DFT results

Li2CuVS4 (P222) was studied in r2SCAN, where its enthalpy of formation equals -1.06 eV atom⁻¹. Within r2SCAN, YCoC (P42/mmc) is found to have an enthalpy of formation of -0.34 eV atom⁻¹. pyrochlore dysprosium digermanate was studied in r2SCAN, where its enthalpy of formation equals -2.87 eV atom⁻¹. Within r2SCAN+U, monoclinic Ni5O7 (C2/m) is found to have an enthalpy of formation of -0.99 eV atom⁻¹. cubic K20NaGe5O4 (F-43m) was studied in r2SCAN, where its enthalpy of formation equals -0.49 eV atom⁻¹. Within r2SCAN, orthorhombic OsGaAl (Fdd2) is found to have an enthalpy of formation of -0.43 eV atom⁻¹. hexagonal tungsten sulfide selenide (WSeS) (P-6m2) was studied in r2SCAN+rVV10, where its enthalpy of formation equals -0.74 eV atom⁻¹. orthorhombic Cs3TaO2(O2)2 (Fmm2) was studied in HSE06, where its enthalpy of formation equals -1.75 eV atom⁻¹.